Q: What does r2SCAN with HSE06 band edges give for phosphorus substituting for oxygen in alpha-alumina (remark: such peaks were too low in GaN; this method missed its lab check on levels)?
A: The emission peak if radiative (hole capture at charge -1) is 3.42 eV.

Task: estimate the r2SCAN+rVV10 with HSE06 band edges result for iron substituting for boron in hexagonal boron nitride (remark: such peaks were too low in GaN; this method missed its lab check on levels).
Answer: emission peak if radiative (hole capture at charge -1) 3.34 eV

Q: What does r2SCAN with HSE06 band edges give for barium substituting for indium in ZnInGaO<sub>4</sub> (indium gallium zinc oxide) (No. 160) (remark: such peaks were too low in GaN; this method missed its lab check on levels)?
A: The emission peak if radiative (electron capture at charge 0) is 1.53 eV.

Task: estimate the r2SCAN with HSE06 band edges result for tantalum substituting for silicon in beta-silicon nitride (remark: such peaks were too low in GaN; this method missed its lab check on levels).
Answer: emission peak if radiative (hole capture at charge 0) 2.38 eV

Q: What does r2SCAN with HSE06 band edges give for interstitial Ru in α-quartz GeO2 (P3121) (remark: a lower state may be missing; an unsure finite-size correction; such peaks were too low in GaN)?
A: The emission peak if radiative (electron capture at charge +3) is 2.13 eV.

Q: What does r2SCAN with HSE06 band edges + a polaron self-interaction correction give for lanthanum substituting for silicon in ZrSiO<sub>4</sub> (zirconium silicate) (No. 141) (remark: a charge may not be stable; such peaks were too low in GaN; this method missed its lab check on levels)?
A: The emission peak if radiative (electron capture at charge 0) is 3.26 eV.

Q: What does r2SCAN+rVV10 with HSE06 band edges give for a hydrogen interstitial in AlSb (aluminum antimonide) (remark: such peaks were too low in GaN)?
A: The emission peak if radiative (hole capture at charge 0) is 0.82 eV.

Q: What does r2SCAN with HSE06 band edges give for phosphorus substituting for oxygen in wurtzite beryllium oxide (No. 186) (remark: such peaks were too low in GaN; this method missed its lab check on levels)?
A: The emission peak if radiative (electron capture at charge 0) is 3.89 eV.